Task: estimate the DFT-HSE06 result for ordered Rb0.5Na0.5ZnP (Pmma).
Answer: theoretical VBM–CBM gap 1.36 eV

Task: estimate the DFT-r2SCAN result for KPb2Ta3O10 (P4/mmm).
Answer: atomic volume 14.8 Å^3/atom

Q: What does DFT-r2SCAN give for Na4GeO4 (P-1)?
A: The formation energy from the elements is -1.87 eV atom⁻¹.

Task: estimate the DFT-r2SCAN result for RaAg2S2 (P-3m1).
Answer: ε(0) 16.7

Task: estimate the r2SCAN+rVV10 result for K3V(O2)4 (I-42m).
Answer: lowest zone-center optical phonon frequency 58 cm-1 and top of the phonon spectrum at Γ with the LO–TO correction applied 966 cm-1

Task: estimate the r2SCAN+rVV10 result for CsInSiS4 (I-4).
Answer: formation energy from the elements -1.03 eV atom⁻¹

Task: estimate the r2SCAN+D4 result for Ga2O2Se (Cmc21).
Answer: formation energy from the elements -1.59 eV atom⁻¹

Task: estimate the DFT-r2SCAN result for Sm2OTeF2 (P63/m) (remark: 4f moments left out).
Answer: magnetic moment per atom 0.00 μB/atom